* Ge₂SiSe₄Br₄ (P222₁), (032) surface plane: r2SCAN+rVV10 (remark: perhaps lowered by a distortion) γ_surf 0.11 J/m^2
* YAl2 (P63/mmc): r²SCAN density 3.92 g cm⁻³, energy relative to competing phases 8 meV/atom, atomisation energy per atom 4.34 eV atom⁻¹, total density of states (TDOS) at EF 0.49 per eV per atom [measured: YAl2 (Fd-3m): density = 3.933 g/cm³ (X-ray density)]
* Ga₈Pt₃Tm₃ (Immm), (123) surface plane: r²SCAN WF 4.26 eV
* Ga₂InTe₃ (C2/m): HSE calculated minimum direct band gap 1.74 eV